crystal; method; remark; energy difference between substitutional Ag and the most stable state of Ag there [eV]; relative energy of the substitutional Ag–vacancy pair on Rh sites, referenced to the most stable Ag state there [eV]
diffusion of Ag through the fcc Rh lattice; r²SCAN; this method missed its lab check; 0.00; 1.62